First-principles data

When VReO6 (P1, no. 1) is calculated with r2SCAN (remark: without LO-TO splitting), the top optical phonon is 1032 cm-1.
We ran PBE on ThRuAu (P4/nmm, no. 129) and found that its energy of formation is -0.44 eV/atom.
When BaAg4Te3 (P4/mmm, no. 123) is calculated with r2SCAN, of the electrons alone, at long wavelengths, the birefringence is 0.279 and the refractive index is 3.315.
We ran r2SCAN+rVV10 on lithium borohydride (I-4, no. 82) and found that its density is 0.73 g/cm³ and its cohesive energy is 3.23 eV/atom. As measured, LiBH4 (phase not stated) has a density of 0.66 g/cm³ (298 K, orthorhombic).
We ran PBEsol on Sr2Rh3Ir2B4 (Fmmm) and found that its energy of formation is -0.56 eV/atom.
When CuCl (F-43m) is calculated with B3LYP, the calculated least direct gap is 2.57 eV and the density is 3.86 g/cm³. When it is measured, the band gap is 3.43 eV (zincblende, direct, Gamma6-Gamma7) and the density is 4.19 g/cm³.
When Zr5Sb3 (P63/mcm, no. 193) is calculated with r2SCAN, the net moment is 0.17 μB/atom.
When zinc-blende GaP (F-43m) is calculated with HSE06, the calculated least direct gap is 2.90 eV. As measured, it has a smallest direct gap of 2.78 eV (zincblende, 300 K).
When BeInGaF4 (Pnma, no. 62) is calculated with r2SCAN, the energy of formation is -2.49 eV/atom.
When LiCaBi2 (Fm-3m, no. 225) is calculated with r2SCAN, the energy of formation is -0.55 eV/atom.
We ran PBE on Tc2FeGe (Fm-3m) and found that its energy of formation is -0.07 eV/atom.
We ran r2SCAN on Ti2CH (R-3m, no. 166) and found that its volume is 9.9 Å³/atom.
We ran r2SCAN+rVV10 on HfTiSb (I4/mmm) and found that its density is 9.67 g/cm³, its cohesive energy is 5.41 eV/atom and its states at Fermi level is 0.543 per eV per atom.
When B2 IrAl (Pm-3m, no. 221) is calculated with r2SCAN, the volume is 13.4 Å³/atom.
We ran r2SCAN+rVV10 on InTeCl (C2/m) (remark: without LO-TO splitting) and found that its top optical phonon is 297 cm-1.
We ran r2SCAN on LaRhSi3 (I4mm, no. 107) and found that its density is 6.01 g/cm³, its energy above competing phases is -58 meV/atom, its cohesive energy is 5.54 eV/atom and its states at Fermi level is 0.36 per eV per atom.